We ran DFT-r2SCAN on VAl2 (I41/amd) and found that its density is 4.04 g/cm³, its energy above competing phases is 79 meV/atom, its cohesive energy is 4.20 eV/atom and its states at Fermi level is 0.45 per eV per atom. When a neutral O vacancy (V_{O}) in Sr2CdIrO6 (P21/c) is calculated with DFT-r2SCAN, the change of the net moment by a vacancy is 1.35 μB. When Ba3Te2Cl (I4/mmm) is calculated with r2SCAN+rVV10, the shear modulus is 17 GPa and the Young's modulus is 43 GPa. We ran DFT-HSE06 on Sr7Cu8ZnO16 (Cm) and found that its formation energy is -1.6 eV per atom.